- Rb3YbV2O8 (P-3m1): r2SCAN effective density of valence states at 300 K 1.1e+21 per cm³, distance to the next valence band of its spin 0.00 eV, distance to the valence top of the other spin 0.36 eV
- Na2CaFeCl6 (P1): r2SCAN+U effective density of valence states at 300 K 1.3e+21 per cm³, distance to the next valence band of its spin 1.12 eV, distance to the valence top of the other spin 0.80 eV